DFT results

beta-Si3N4, gold interstitial
functional: r2SCAN
Bader charge of the Au atom in charge state +1: 0.32 e
Bader charge of the Au atom in charge state 0: -0.22 e
Bader charge of the Au atom in charge state -1: -0.74 e

CH3OH* on Cl-precovered Ir(111), 7.8 Cl nm⁻², periodic surface cell of 1.03 square nanometres
functional: RPBE//rev-vdW-DF2
remark: the same calculation in rev-vdW-DF2 missed its lab check on clean surfaces; the layer rearranges into a higher form than its reference, and a lower one may exist; the search may have missed a lower arrangement of the layer
energy of adsorption (negative = exothermic): 0.39 eV
ΔE_ads relative to the clean surface (positive = weaker adsorption): 0.43 eV

hydrogen-passivated silicon (001) surface with 2×1 periodicity, reaction SiH4(g) + H* → SiH3* + H2(g) (exchange with a surface group; the two bonds swap partners) at a surface Ge atom next to Ge, 2.36 nm² simulation cell
functional: RPBE//r2SCAN+rVV10
remark: not checked against measurements
activation barrier from the adsorbed state: 2.44 eV
energy of the transition state above the separated reactants: 2.62 eV
energy barrier of the reverse surface reaction, from adsorbed products: 2.73 eV
overall barrier height, largest energy difference between any state and a later, higher one, counting desorption: 2.62 eV

AlN with dual cation substitution by Ca (8.33%) and Ge (8.33%) in the layered-hexagonal (h-BN-type) phase, layers held planar, fully relaxed Al40Ca4Ge4N48 supercell, one special quasi-random structure
functional: r2SCAN+rVV10
remark: not checked against measurements
a-axis lattice parameter: 3.352 Å
unit-cell dimension along the c axis: 4.223 Å

gas-phase ligand-exchange reaction RhCl(CO)2 + SiH2Cl2 → RhH(CO)2 + SiHCl3
functional: PBE0-D3(BJ)//ωB97X-D3(BJ)
remark: not checked against measurements
heat of reaction ΔH at 298 K: -8.2 kJ mol⁻¹

ScF3(100), fivefold site, reaction ScI3* → Sc vacancy + ScI3(g) at a top Sc atom (originally bonded to 5 F), in-plane supercell area: 1.62 nm2
functional: ωB97M-V//r2SCAN+rVV10
remark: not checked against measurements; a state may be metastable; the vacancy's form may be peculiar to r2SCAN+rVV10
ΔE_des of the etch product: 4.87 eV

wurtzite Zn0.67Mg0.33O with La on 8.33% of the cation sites and compensating vacancies on 4.17% of the cation sites, stress-free, one quasi-random Zn26Mg16La4O48 cell, single domain
functional: PBEsol
remark: not checked against measurements
stiffness matrix element C11: 149 GPa
stiffness matrix element C12: 84 GPa
stiffness matrix element C13: 75 GPa
stiffness matrix element C33: 139 GPa
stiffness matrix element C44: 33 GPa

hydrogen interstitial (H_i) in amorphous In-Ga oxide with In:Ga = 2:1, 180-atom supercell, sample 2, E_F at the CBM, referenced to ½H2
functional: HSE06
remark: a learned potential made the glass; not checked against measurements; includes a lasting rearrangement of the glass
formation energy of a hydroxyl with two nearby trapped electrons at the most stable site in charge state -1: 0.63 eV

rutile TiO2 supercell (16 formula units) containing 1 oxygen vacancy and 2 Al substituting for Ti, lowest arrangement found, (110) film at -1% biaxial strain, space group Fmm2
functional: DD-PBE0 on r2SCAN+rVV10 geometries
remark: not checked against measurements; the rutile cell can't hold a distortion that may lower it; for one orientation of the dopants
calculated E_g: 3.36 eV

gas-phase dissociative ionization e⁻ + SiMe3Br → SiMe2Br⁺ + CH3 + 2 e⁻
functional: r2SCAN-D4//ωB97X-D3(BJ)
remark: not checked against measurements
reaction threshold energy from thermochemistry at 0 K: 10.37 eV

bare Ru(0001) slab, O atom (in C4O4W; bonded to C, and to Ru of the surface; one of 2 alike) of the adsorbed product of the step W(CO)5* → W(CO)4* + CO* (earlier: W(CO)6 dissociates at its bond to CO), surface concentration Γ = 0.99 nm⁻²
functional: r2SCAN on r2SCAN+rVV10 geometries
remark: the product may have lower forms
Bader atomic charge q(O) in the electronic ground state: -1.14 e
Bader charge on O in the core-hole state, including the charge of the hole: -0.76 e
gain in QTAIM electron population of the adsorbate due to the core hole (exaggerates the charge transfer): 0.89
spread of the O 1s initial-state shifts across like atoms (highest minus lowest): 0.09 eV

a-InGaO (In:Ga = 1:1), O atom (bonded to 3 In and 1 Ga; 3.01 Å from the defect) at an O vacancy (charge 0; the missing O was bonded to 1 In and 3 Ga; nearest metals In at 1.5 Å, Ga at 1.6 Å, Ga at 2.7 Å, Ga at 2.7 Å and Ga at 3.1 Å)
functional: HSE06 on r2SCAN geometries
remark: such values missed their lab check; a learned potential made the glass; includes a lasting rearrangement of the glass
¹⁷O quadrupolar coupling constant C_Q: 4.39 MHz